Simulation summary

With PBEsol, we obtain for a neutral selenium-site vacancy (next to 4 Cd) in CdZnSe<sub>2</sub> in P3m1, trigonal (pure-element reservoirs, 32-atom supercell) a formation energy of 2.43 eV. Calculations on a neutral phosphorus-site vacancy in Al<sub>4</sub>AsSb<sub>2</sub>P in Pm, monoclinic (pure-element reservoirs, 32-atom supercell) with r²SCAN yield a formation energy of 4.11 eV. Calculations on neutral antisite selenium on the sulfur sublattice (site 1 of 2) in Cd<sub>5</sub>S<sub>2</sub>SeTe<sub>2</sub> in Cm, monoclinic (pure-element reservoirs, 30-atom supercell) with PBEsol yield a formation energy of 0.02 eV. With LAK, we obtain for a neutral Pb vacancy in rock-salt PbSe in Fm-3m (32-atom cell, Pb-rich) (remark: doubtful: it includes the strain energy of another functional's geometry) a formation energy of 2.87 eV. With LAK, we obtain for a neutral sodium-site vacancy (site 3 of 4) in Na<sub>6</sub>AsPS<sub>8</sub> in P-4, tetragonal (pure-element reservoirs, 32-atom supercell) (remark: doubtful: it includes the strain energy of another functional's geometry) a formation energy of 3.35 eV. Calculations on a neutral nickel-site vacancy in NiCu<sub>2</sub> in I4/mmm, tetragonal (Cu-rich case, periodic cell with 27 atoms) with r²SCAN (remark: doubtful) yield a formation energy of 1.31 eV. Calculations on a neutral S-on-Se antisite in Hf2S3Se in P3m1 (24-atom cell, from the pure elements) with PBE (remark: doubtful: it includes the strain energy of another functional's geometry) yield a formation energy of -0.36 eV. Calculations on a neutral H interstitial in C15 YIr2 in Fd-3m (24-atom cell, Y-rich) with PBE (remark: doubtful: it includes the strain energy of another functional's geometry) yield a formation energy of 0.31 eV. Calculations on neutral antisite tellurium on the selenium sublattice (site 2 of 3) in Mo<sub>2</sub>Se<sub>3</sub>Te in Pmn2<sub>1</sub>, orthorhombic (pure-element reservoirs, 24-atom supercell) with LDA (remark: doubtful: it includes the strain energy of another functional's geometry) yield a formation energy of 0.68 eV. With PBEsol, we obtain for a neutral H interstitial in rutile GeO2 in P42/mnm (24-atom cell, Ge-rich) a formation energy of 1.58 eV. With SevenNet-l3i5 (machine-learned potential), we obtain for a neutral tin-site vacancy (site 3 of 3) in Sn<sub>3</sub>SiGe<sub>4</sub> in P3m1, trigonal (pure-element reservoirs, 32-atom supercell) a formation energy of 1.23 eV. With LDA, we obtain for a neutral lanthanum-site vacancy in La<sub>2</sub>O<sub>3</sub> in C2/m, monoclinic (-2.4% biaxial (10-10) strain, 30-atom supercell, O-rich conditions) a formation energy of 3.61 eV. With PBEsol, we obtain for neutral antisite tantalum on the niobium sublattice in TaNbTe<sub>8</sub> in P422, tetragonal (pure-element reservoirs, 40-atom supercell) a formation energy of 0.38 eV. With PET-OMAD-S (machine-learned potential), we obtain for neutral antisite tin on the germanium sublattice (site 1 of 5) in SnSi<sub>4</sub>Ge<sub>5</sub> in Imm2, orthorhombic (pure-element reservoirs, 30-atom supercell) a formation energy of 0.32 eV. With SevenNet-0 (machine-learned potential), we obtain for a neutral manganese-site vacancy (4-fold site) in Mn<sub>2</sub>CoCuSb<sub>2</sub> in R3m, rhombohedral (pure-element reservoirs, 24-atom supercell) a formation energy of -0.04 eV. With r²SCAN, we obtain for neutral antisite gallium on the boron sublattice (site 4 of 5) in GaB<sub>5</sub>As<sub>6</sub> in Cm, monoclinic (pure-element reservoirs, 36-atom supercell) (remark: doubtful: it includes the strain energy of another functional's geometry) a formation energy of 0.20 eV.